DFT results

Be4SeTe3 [P-4m2], at 2 GPa / HSE06 hybrid DFT / calculated E_g^dir: 2.527 eV
Cd3SeTe2 [Pmm2] / vdW-DF3-opt2 / calculated electronic band gap: 0.27 eV
WH [P63/mmc], -1.5% biaxial strain in the (0001) plane / HSE06 hybrid DFT / lowest optical-branch frequency at the BZ center (negative for an imaginary mode): 150.8 cm⁻¹
TiMnRhGe [F-43m] / SCAN / V/N: 13.0 Å³/atom